r2SCAN on HSE06 geometries gives the Mg–Zn complex (Mg_Al–Zn_Al) in wurtzite aluminum nitride (charge +1, spin 3/2, about C1 symmetry, nucleus: N with 2 Al at 1.87 Å, 1 Zn at 2.00 Å and 1 Mg at 2.04 Å, 3.31 Å from the atom with the most spin) (remark: the ground state is unsure) a CQ(¹⁴N) of 4.18 MHz and a spin-up minus spin-down electron count in the atom's Voronoi cell of 0.513 electrons.
DD-PBE0 on HSE06 geometries predicts that the B–Mg complex (B_N–Mg_B) in h-boron nitride (#194) (at the measured lattice, charge 0, spin 1/2, about C1 symmetry, nucleus: N with 3 B at 1.45 to 1.47 Å, 2.52 Å from the atom with the most spin) (remark: the sign means little, as η is near 1) has a CQ(¹⁴N) of 0.29 MHz.